Computed values

thermal ALD of Ir on Ir(100) using Ir(C2H4)2(acac) and Si2H6 (doses: 10 Pa for 2 s then 100 Pa for 10 s, with 5 s purges, acac: acetylacetonate) was studied in a mean-field microkinetic model on optB88-vdW//rev-vdW-DF2 (worse than guessing on published processes) (remark: this model missed its lab check; the precursor already loosens a ligand as it lands; the model has no sink for the precursor's carbon, so any that stays limits growth; no growth of Ir, with solid SiC favoured; that may be false, as this functional puts deposition too far uphill), where its net number of Ir atoms deposited per unit area per cycle at 200 °C equals 0.00 atoms/nm², its net number of Ir atoms deposited per unit area per cycle at 300 °C equals 0.00 atoms/nm² and its net number of Ir atoms deposited per unit area per cycle at 400 °C equals 0.00 atoms/nm².
Within DD-r2SCAN, an Al_Hf-Ta_Hf pair in HfZrO4 (HZO) (space group Pc, no. 7) (ordered phase of the alloy, minimum-energy defect configuration at each q) (remark: not checked against measurements) is found to have an algebraically smallest eigenvalue of P_ij, the elastic dipole tensor, in the 0 charge state (positive if the crystal expands) of -14.4 eV, an intermediate eigenvalue of the elastic dipole tensor in charge state 0 (positive for lattice expansion) of -11.8 eV and a P_1 in the 0 charge state (elastic dipole principal values ordered P_1 ≥ P_2 ≥ P_3, positive for dilatation of the crystal) of -1.5 eV.